DFT results

Al(CH3)3 adsorbed on Ru(10-15) precovered with 2.4 Me-amd per nm², 1.69 nm² cell, Me-amd: N,N'-dimethylacetamidinate; rev-vdW-DF2 (remark: this method missed its lab check on clean surfaces; an adsorbed state may be short-lived; it may split as it lands; the clean surface was searched harder than the layer; the clean surface's cell may differ in width); change in adsorption energy from the clean surface (positive if weaker): 0.63 eV